DFT results

| crystal | space group | system | theory | remark | defect formation energy [eV] |
|---|---|---|---|---|---|
| Fe6IrGa | R-3m | V_Ir^{×}, 32-atom host supercell, chemical potentials taken from the elemental phases | r2SCAN+rVV10 | - | 2.60 |
| YGaAl6N8 | P-42m | V_N^{×} (next to 3 Al and 1 Ga), 32-atom host supercell, chemical potentials taken from the elemental phases | hybrid DFT (HSE06) | doubtful: it includes the strain energy of another functional's geometry | 5.29 |
| Zr6GaAl | P-6m2 | Ga_Zr^{×} (site 1 of 2), 48-atom host supercell, chemical potentials taken from the elemental phases | DFT (r2SCAN) | - | -0.26 |
| Hf2InC MAX phase | P63/mmc | neutral C interstitial, 32-atom cell, from the pure elements | DFT-PBEsol | - | 2.56 |
| BaCaZnS3 | Cmcm | V_Ca^{×}, 36-atom host supercell, chemical potentials taken from the elemental phases | DFT-PBEsol | doubtful | 7.17 |
| Y4RuNi3 | P4/mmm | V_Ni^{×} (site 1 of 2), 32-atom host supercell, chemical potentials taken from the elemental phases | DFT (r2SCAN) | - | 0.84 |
| Ga3AlN4 | Pmm2 | neutral Ga-on-Al antisite, 32-atom cell, from the pure elements | PET-OMat-S (machine-learned potential) | - | 1.86 |
| Sr3Cu2Ge3 | Cmcm | V_Sr^{×} (9-fold site), 32-atom host supercell, chemical potentials taken from the elemental phases | hybrid DFT (HSE06) | doubtful: it includes the strain energy of another functional's geometry | 2.48 |
| ScIrCoB2 | I-4m2 | V_Co^{×}, 25-atom host supercell, chemical potentials taken from the elemental phases | DFT (r2SCAN) | - | 1.96 |
| SrScCuTe3 | Cmcm | Cu_Te^{×} (3-fold site), 36-atom host supercell, chemical potentials taken from the elemental phases | hybrid DFT (HSE06) | doubtful: it includes the strain energy of another functional's geometry | 3.76 |
| Zr2PbO2 | I4/mmm | B_i^{×}, 25-atom host supercell, chemical potentials taken from the elemental phases | DFT-PBEsol | - | 0.99 |
| Sr5Ga5Bi | P-6m2 | V_Sr^{×} (14-fold site), 33-atom host supercell, chemical potentials taken from the elemental phases | PET-MAD-S 1.6 (machine-learned potential) | - | 0.89 |
| TaW2MoS8 | Cm | Mo_W^{×} (site 2 of 2), 24-atom host supercell, chemical potentials taken from the elemental phases | mBEEF | doubtful: it includes the strain energy of another functional's geometry | -0.23 |
| MnFe2Pd4Ni5 | P4mm | neutral Ni vacancy (next to 4 Fe and 8 Pd), 48-atom cell, from the pure elements | SevenNet-0 (machine-learned potential) | - | 0.72 |
| TiHf5C5N | P2/m | N_i^{×}, 24-atom host supercell, chemical potentials taken from the elemental phases | MACE-MPA-0 (machine-learned potential) | doubtful | 2.00 |
| MgCdZnO3 | P63mc | V_O^{×} (next to 1 Mg and 3 Zn), 48-atom host supercell, chemical potentials taken from the elemental phases | SCAN+rVV10 | doubtful: it includes the strain energy of another functional's geometry | 5.06 |